First-principles data

A defect pair of a Cu-for-Ga substitution and a S-for-As substitution (CuGa–SAs) in ZB gallium(III) arsenide (charge -1, atom: Cu with 1 S at 2.35 Å and 3 As at 2.37 Å, part of the defect) was studied in HSE06 ΔSCF on r²SCAN geometries (remark: such values missed their lab check, which had only other elements; one k-point can split like atoms by about 0.3 eV), where its Cu 2p BE shift referenced to the copper-on-gallium defect with charge -2 equals 0.29 eV.